First-principles data

According to HSE06, Sn2PtS3Te3 (P3m1) has a theoretical energy band gap of 0.00 eV. At the HSE06 level, ZrPt2S2Te4 (P3m1) (+2.25% biaxial strain in the (0001) plane) shows a theoretical energy band gap of 0.00 eV.